We ran rSCAN on ordered Cd0.25Hg0.25Zn0.5S [R3m] (remark: doubtful: it includes the strain energy of another functional's geometry) and found that its formation energy is -0.7 eV/atom.

We ran r2SCAN+rVV10 on Ag2MgSrZn2 [P-3m1] and found that its calculated electronic band gap is 0.0 eV.

We ran PET-OMAD-S (machine-learned potential) on BiRhS [P213] and found that its Hill-averaged shear modulus GH is 62.25 GPa, its VRH Young's modulus is 160.3 GPa, its elastic tensor component C11 is 229.3 GPa, its elastic tensor component C12 is 73.92 GPa, its elastic tensor component C44 is 53.66 GPa and its Hill-averaged Poisson ratio is 0.287.

When Al2BiO8Sb [Cmmm] is calculated with r2SCAN, the cell volume per atom is 11 Å³ per atom.